DFT-r2SCAN predicts that PdCoV in C2/m has a plasma frequency of 2.47 eV, a rms Fermi velocity of 2.46 ×10⁵ m/s, a resistivity times mean free path of 21.9 ×10⁻¹⁶ Ω m², a lowest plasma frequency of 1.74 eV, a highest plasma frequency of 3.13 eV and a resistivity times mean free path along best axis of 13.1 ×10⁻¹⁶ Ω m². DFT-r2SCAN predicts that AlMnNb in Imma has a plasma frequency of 1.74 eV, a rms Fermi velocity of 2.31 ×10⁵ m/s, a resistivity times mean free path of 41.7 ×10⁻¹⁶ Ω m², a lowest plasma frequency of 1.58 eV, a highest plasma frequency of 1.94 eV and a resistivity times mean free path along best axis of 32.7 ×10⁻¹⁶ Ω m². DFT-r2SCAN predicts that Au3PdSr6 in P2_1/m has a plasma frequency of 2.15 eV, a rms Fermi velocity of 3.03 ×10⁵ m/s, a resistivity times mean free path of 35.0 ×10⁻¹⁶ Ω m², a lowest plasma frequency of 2.07 eV, a highest plasma frequency of 2.27 eV and a resistivity times mean free path along best axis of 32.1 ×10⁻¹⁶ Ω m². DFT-r2SCAN predicts that Sn3Ag2Ba3 in Cmcm has a plasma frequency of 2.17 eV, a rms Fermi velocity of 3.00 ×10⁵ m/s, a resistivity times mean free path of 34.5 ×10⁻¹⁶ Ω m², a lowest plasma frequency of 1.41 eV, a highest plasma frequency of 2.90 eV and a resistivity times mean free path along best axis of 22.1 ×10⁻¹⁶ Ω m². DFT-r2SCAN predicts that SnZn3Ag4Sr2 in P-4m2 has a plasma frequency of 4.62 eV, a rms Fermi velocity of 6.38 ×10⁵ m/s, a resistivity times mean free path of 16.0 ×10⁻¹⁶ Ω m², a lowest plasma frequency of 3.64 eV, a highest plasma frequency of 5.04 eV and a resistivity times mean free path along best axis of 13.5 ×10⁻¹⁶ Ω m². r²SCAN+rVV10 gives Bi3AgCa3 in C2/m a plasma frequency of 2.01 eV, a rms Fermi velocity of 7.27 ×10⁵ m/s, a resistivity times mean free path of 93.5 ×10⁻¹⁶ Ω m², a lowest plasma frequency of 0.94 eV, a highest plasma frequency of 2.86 eV and a resistivity times mean free path along best axis of 47.9 ×10⁻¹⁶ Ω m². r²SCAN+rVV10 predicts that CaSrN in R3m has a plasma frequency of 2.72 eV, a rms Fermi velocity of 5.20 ×10⁵ m/s, a resistivity times mean free path of 34.5 ×10⁻¹⁶ Ω m², a lowest plasma frequency of 0.94 eV, a highest plasma frequency of 3.27 eV and a resistivity times mean free path along best axis of 23.9 ×10⁻¹⁶ Ω m². DFT-r2SCAN predicts that Ti2Hf3Sb3 in P6_3/mcm has a plasma frequency of 2.27 eV, a rms Fermi velocity of 2.36 ×10⁵ m/s, a resistivity times mean free path of 24.9 ×10⁻¹⁶ Ω m², a lowest plasma frequency of 2.15 eV, a highest plasma frequency of 2.49 eV and a resistivity times mean free path along best axis of 22.3 ×10⁻¹⁶ Ω m². DFT-r2SCAN predicts that Ga3Cu8La3 in C2/m has a plasma frequency of 3.43 eV, a rms Fermi velocity of 3.99 ×10⁵ m/s, a resistivity times mean free path of 17.7 ×10⁻¹⁶ Ω m², a lowest plasma frequency of 2.86 eV, a highest plasma frequency of 4.29 eV and a resistivity times mean free path along best axis of 12.1 ×10⁻¹⁶ Ω m². r²SCAN+rVV10 gives Ge5As2Te8 in C2/m a plasma frequency of 2.83 eV, a rms Fermi velocity of 5.27 ×10⁵ m/s, a resistivity times mean free path of 37.5 ×10⁻¹⁶ Ω m², a lowest plasma frequency of 2.19 eV, a highest plasma frequency of 3.71 eV and a resistivity times mean free path along best axis of 25.4 ×10⁻¹⁶ Ω m². DFT-r2SCAN gives ZnCo3Y4 in Pmm2 a plasma frequency of 2.07 eV, a rms Fermi velocity of 2.52 ×10⁵ m/s, a resistivity times mean free path of 32.5 ×10⁻¹⁶ Ω m², a lowest plasma frequency of 0.74 eV, a highest plasma frequency of 2.72 eV and a resistivity times mean free path along best axis of 20.2 ×10⁻¹⁶ Ω m². DFT-r2SCAN gives Rh3NiMn in Pnma a plasma frequency of 2.97 eV, a rms Fermi velocity of 2.00 ×10⁵ m/s, a resistivity times mean free path of 12.5 ×10⁻¹⁶ Ω m², a lowest plasma frequency of 1.78 eV, a highest plasma frequency of 3.76 eV and a resistivity times mean free path along best axis of 8.32 ×10⁻¹⁶ Ω m². DFT-r2SCAN predicts that AlTi2B6 in P6/mmm has a plasma frequency of 4.39 eV, a rms Fermi velocity of 6.20 ×10⁵ m/s, a resistivity times mean free path of 16.5 ×10⁻¹⁶ Ω m², a lowest plasma frequency of 4.15 eV, a highest plasma frequency of 4.50 eV and a resistivity times mean free path along best axis of 15.1 ×10⁻¹⁶ Ω m². DFT-r2SCAN gives ZnRh3W2 in P4/mmm a plasma frequency of 6.19 eV, a rms Fermi velocity of 6.57 ×10⁵ m/s, a resistivity times mean free path of 8.66 ×10⁻¹⁶ Ω m², a lowest plasma frequency of 5.26 eV, a highest plasma frequency of 6.61 eV and a resistivity times mean free path along best axis of 7.58 ×10⁻¹⁶ Ω m². DFT-r2SCAN predicts that Ti6AsN4 in Cmcm has a plasma frequency of 2.84 eV, a rms Fermi velocity of 2.66 ×10⁵ m/s, a resistivity times mean free path of 17.8 ×10⁻¹⁶ Ω m², a lowest plasma frequency of 2.46 eV, a highest plasma frequency of 3.07 eV and a resistivity times mean free path along best axis of 14.8 ×10⁻¹⁶ Ω m². DFT-r2SCAN gives Pt2PdRh8 in C2/m a plasma frequency of 6.69 eV, a rms Fermi velocity of 4.13 ×10⁵ m/s, a resistivity times mean free path of 4.92 ×10⁻¹⁶ Ω m², a lowest plasma frequency of 6.28 eV, a highest plasma frequency of 7.14 eV and a resistivity times mean free path along best axis of 4.39 ×10⁻¹⁶ Ω m². DFT-r2SCAN gives AgPt2Hf in I4/mmm a plasma frequency of 4.93 eV, a rms Fermi velocity of 6.96 ×10⁵ m/s, a resistivity times mean free path of 14.9 ×10⁻¹⁶ Ω m², a lowest plasma frequency of 4.22 eV, a highest plasma frequency of 6.10 eV and a resistivity times mean free path along best axis of 9.63 ×10⁻¹⁶ Ω m². DFT-r2SCAN predicts that NiCoSrGe2 in I-4m2 has a plasma frequency of 3.28 eV, a rms Fermi velocity of 4.30 ×10⁵ m/s, a resistivity times mean free path of 20.5 ×10⁻¹⁶ Ω m², a lowest plasma frequency of 2.78 eV, a highest plasma frequency of 3.51 eV and a resistivity times mean free path along best axis of 18.0 ×10⁻¹⁶ Ω m². DFT-r2SCAN predicts that Ni3MgLa2Ge4 in P-4m2 has a plasma frequency of 4.15 eV, a rms Fermi velocity of 5.16 ×10⁵ m/s, a resistivity times mean free path of 15.1 ×10⁻¹⁶ Ω m², a lowest plasma frequency of 2.71 eV, a highest plasma frequency of 4.71 eV and a resistivity times mean free path along best axis of 11.8 ×10⁻¹⁶ Ω m². DFT-r2SCAN predicts that ScZrAs2 in R-3m has a plasma frequency of 4.82 eV, a rms Fermi velocity of 6.40 ×10⁵ m/s, a resistivity times mean free path of 14.4 ×10⁻¹⁶ Ω m², a lowest plasma frequency of 4.56 eV, a highest plasma frequency of 4.94 eV and a resistivity times mean free path along best axis of 13.8 ×10⁻¹⁶ Ω m². DFT-r2SCAN predicts that In4Au2Sr3 in C2/m has a plasma frequency of 3.20 eV, a rms Fermi velocity of 4.82 ×10⁵ m/s, a resistivity times mean free path of 25.9 ×10⁻¹⁶ Ω m², a lowest plasma frequency of 2.31 eV, a highest plasma frequency of 3.96 eV and a resistivity times mean free path along best axis of 16.8 ×10⁻¹⁶ Ω m². DFT-r2SCAN gives GaPd6Sc5 in Immm a plasma frequency of 4.52 eV, a rms Fermi velocity of 4.98 ×10⁵ m/s, a resistivity times mean free path of 12.7 ×10⁻¹⁶ Ω m², a lowest plasma frequency of 3.93 eV, a highest plasma frequency of 5.34 eV and a resistivity times mean free path along best axis of 9.55 ×10⁻¹⁶ Ω m². DFT-r2SCAN predicts that InPdHo in P-62m has a plasma frequency of 3.75 eV, a rms Fermi velocity of 3.76 ×10⁵ m/s, a resistivity times mean free path of 16.2 ×10⁻¹⁶ Ω m², a lowest plasma frequency of 2.89 eV, a highest plasma frequency of 5.05 eV and a resistivity times mean free path along best axis of 9.56 ×10⁻¹⁶ Ω m². DFT-r2SCAN gives AlGa2In2 in P4/mbm a plasma frequency of 8.28 eV, a rms Fermi velocity of 11.5 ×10⁵ m/s, a resistivity times mean free path of 8.80 ×10⁻¹⁶ Ω m², a lowest plasma frequency of 8.09 eV, a highest plasma frequency of 8.64 eV and a resistivity times mean free path along best axis of 8.27 ×10⁻¹⁶ Ω m². DFT-r2SCAN predicts that Sc4SiC2Bi in P-6m2 has a plasma frequency of 4.68 eV, a rms Fermi velocity of 6.74 ×10⁵ m/s, a resistivity times mean free path of 19.0 ×10⁻¹⁶ Ω m², a lowest plasma frequency of 1.20 eV, a highest plasma frequency of 5.66 eV and a resistivity times mean free path along best axis of 13.1 ×10⁻¹⁶ Ω m². DFT-r2SCAN gives ScSi in Cmcm a plasma frequency of 3.30 eV, a rms Fermi velocity of 4.02 ×10⁵ m/s, a resistivity times mean free path of 19.5 ×10⁻¹⁶ Ω m², a lowest plasma frequency of 2.86 eV, a highest plasma frequency of 3.89 eV and a resistivity times mean free path along best axis of 15.1 ×10⁻¹⁶ Ω m². DFT-r2SCAN gives In2Pt2Sr in I4/mmm a plasma frequency of 5.82 eV, a rms Fermi velocity of 7.74 ×10⁵ m/s, a resistivity times mean free path of 11.9 ×10⁻¹⁶ Ω m², a lowest plasma frequency of 5.46 eV, a highest plasma frequency of 5.99 eV and a resistivity times mean free path along best axis of 10.8 ×10⁻¹⁶ Ω m². DFT-r2SCAN predicts that AuCoSc3 in Fmmm has a plasma frequency of 2.38 eV, a rms Fermi velocity of 2.58 ×10⁵ m/s, a resistivity times mean free path of 24.3 ×10⁻¹⁶ Ω m², a lowest plasma frequency of 1.82 eV, a highest plasma frequency of 2.79 eV and a resistivity times mean free path along best axis of 20.9 ×10⁻¹⁶ Ω m². r²SCAN+U predicts that TaTiSr2O6 in P4/mmm has a plasma frequency of 2.65 eV, a rms Fermi velocity of 5.07 ×10⁵ m/s, a resistivity times mean free path of 36.6 ×10⁻¹⁶ Ω m², a lowest plasma frequency of 0.09 eV, a highest plasma frequency of 3.25 eV and a resistivity times mean free path along best axis of 24.4 ×10⁻¹⁶ Ω m². DFT-r2SCAN gives TaFeSi in Pnma a plasma frequency of 2.44 eV, a rms Fermi velocity of 2.30 ×10⁵ m/s, a resistivity times mean free path of 20.5 ×10⁻¹⁶ Ω m², a lowest plasma frequency of 2.14 eV, a highest plasma frequency of 2.59 eV and a resistivity times mean free path along best axis of 18.1 ×10⁻¹⁶ Ω m². DFT-r2SCAN gives Rh3Pd2 in R-3m a plasma frequency of 6.89 eV, a rms Fermi velocity of 4.47 ×10⁵ m/s, a resistivity times mean free path of 5.43 ×10⁻¹⁶ Ω m², a lowest plasma frequency of 5.72 eV, a highest plasma frequency of 7.41 eV and a resistivity times mean free path along best axis of 4.63 ×10⁻¹⁶ Ω m². r²SCAN+rVV10 predicts that Bi2GaCa2 in Cmc2_1 has a plasma frequency of 2.97 eV, a rms Fermi velocity of 8.51 ×10⁵ m/s, a resistivity times mean free path of 51.1 ×10⁻¹⁶ Ω m², a lowest plasma frequency of 0.50 eV, a highest plasma frequency of 5.08 eV and a resistivity times mean free path along best axis of 17.8 ×10⁻¹⁶ Ω m².